Within N12, the Ta-Cr compound Ta₁₁Cr [Cmmm, orthorhombic] is found to have a DOS within ~0.4 eV of E_F of 1.246 states/eV per atom. Hg₃Zn₂STe₄ [R3m, rhombohedral] was studied in HSE06, where its calculated lowest direct bandgap equals 0.269 eV. Within EV93, ZnCN2 [P63/mmc] is found to have an average electron effective mass of 0.50 m₀. Within HISS, the lanthanum palladium tin silicide La₂Pd₄Sn₃Si [P4̄m2, tetragonal] is found to have a calculated band gap of 0.00 eV. Within PET-OMat-S (machine-learned potential), the cadmium zinc telluride CdZn₃Te₄ [I4̄2m, tetragonal] is found to have a shear modulus (VRH average) of 18.73 GPa, an E_Hill of 48.70 GPa, an elastic stiffness constant C11 of 56.47 GPa, an elastic stiffness constant C12 of 32.84 GPa, an elastic stiffness constant C13 of 32.87 GPa and an elastic stiffness constant C33 of 55.77 GPa. germanium carbide [P6₃/mmc, hexagonal] was studied in r²SCAN+rVV10, where its formation energy from the elements equals 0.80 eV per atom. Within r²SCAN+rVV10, In2Ga2P3As [Pm] (+1.5% biaxial strain in the (001) plane) is found to have a harmonic mean of the directional hole effective masses of 0.165 m₀, an E(ε) − E(0) of 4.889 meV atom⁻¹ and an average in-plane stress (tensile positive) of 2.214 GPa. Within PBEsol, Rb₂KI₃Br₆ [C2/m, monoclinic] is found to have a calculated lowest direct bandgap of 1.755 eV. the titanium tin phosphide Ti₂SnP [P6₃/mmc, hexagonal] was studied in r²SCAN-L, where its atomic volume equals 18.1 Å^3/atom. Within HSE06, the calcium iridium zinc carbide Ca₂IrZnC [P4/mmm, tetragonal] (5 GPa) is found to have a DOS within ~0.2 eV of E_F of 0.309 states/eV per atom. Within r2SCAN, Hg3ZnS2Se2 [Cmm2] (-2% uniaxial strain along [100]) is found to have an atomic volume of 25.8 Å^3/atom. Ti₂CrCN₂ [Fmm2, orthorhombic] (8 GPa) was studied in PBEsol, where its DOS within ~0.4 eV of E_F equals 0.346 states/eV per atom and its maximum spin magnetic moment on a single atom equals 1.789 μ_B. the zirconium tantalum vanadium sulfide ZrTa₂VS₈ [P2/m, monoclinic] was studied in rVV10, where its formation energy from the elements equals -1.23 eV per atom. Cr2Ni3 [I4/mmm] was studied in SevenNet-l3i5 (machine-learned potential), where its atomic volume equals 10.9 Å^3/atom. ZrHf2N [P4/nmm] was studied in HSE12s, where its calculated band gap equals 0.00 eV. Within evGW0@PBEsol, Cu₂ZnCdGa₂S₆ [P1, triclinic] (+2.4% biaxial strain parallel to (001)) is found to have a calculated band gap of 1.13 eV. Cs₃Na₂Cl₃IBr [I4̄m2, tetragonal] was studied in HSE06, where its calculated band gap equals 4.34 eV. Within r²SCAN+rVV10, C₂₂H₂₄O₄ [P1̄, triclinic] (remark: doubtful: the cell isn't fully relaxed) is found to have an atomic volume of 9.0 Å^3/atom. Within MS-PBEl, PtMn [P4/mmm] (+1% biaxial strain in the (100) plane) (remark: doubtful: the run may have ended in a false, metastable or unconverged electronic or spin state) is found to have a DOS within ~0.4 eV of E_F of 0.428 states/eV per atom. the magnesium cadmium zinc selenide Mg₃Cd₂ZnSe₆ [P3m1, trigonal] was studied in MACE-MPA-0+D3(BJ) (machine-learned potential), where its formation energy from the elements equals -0.92 eV per atom. Within LDA, the vanadium manganese germanide VMn₂Ge [P4/mmm, tetragonal] (+2.4% biaxial strain in (100), no Poisson relaxation) is found to have a DOS within ~0.2 eV of E_F of 0.850 states/eV per atom, a ⟨v_F⟩ of 2.175 10⁵ m/s, a spin polarisation near the Fermi level of -63.89 % and a maximum spin magnetic moment on a single atom of 0.637 μ_B. Within AM05, Ag5Al4 [P-1] (+1.5% uniaxial strain along [001], other dimensions held) is found to have a calculated band gap of 0.00 eV. Within r2SCAN, the tantalum niobium arsenide TaNb₃As₄ [P2₁/m, monoclinic] (3 GPa) is found to have a D_calc of 8.795 g/cm^3, an average distance from each atom to its closest neighbor of 2.564 angstrom and an average nearest-neighbor distance at the 6-coordinate As site of 2.736 angstrom. NbRuCoAl [F-43m] was studied in LAK, where its net magnetization equals 0.25 μ_B/atom.